DFT results

We ran DD-PBE0 on HSE06 geometries on an O vacancy paired with Ta incorporated on the Zr sublattice in m-ZrO2 (charge 0, spin 1/2, on the O site with 4 Zr at a mean 2.21 Å, about C1 symmetry, nucleus: Zr with 7 O at 2.05 to 2.27 Å, 3.42 Å from the atom with the most spin) (remark: hardly checked against measurements for such a metal; the isotropic part lacks core polarization) and found that its Zr-91 spin-dipolar hyperfine constant A_dip (A∥ = A_iso + 2A_dip) is 0.40 MHz. We ran HSE06 on a H interstitial defect paired with Y incorporated on the Zr sublattice in HfZrO4 (Pc) (polar orthorhombic phase, Hf and Zr in alternate (001) planes, charge -1, spin 1/2, about C1 symmetry, nucleus: Zr with 7 O at 2.04 to 2.31 Å, 3.55 Å from the atom with the most spin) (remark: hardly checked against measurements for such a metal; this charge is never the stable one; the orbital term is left out, and may be large; the isotropic part lacks core polarization) and found that its Zr-91 spin-dipolar hyperfine constant A_dip (A∥ = A_iso + 2A_dip) is -0.72 MHz.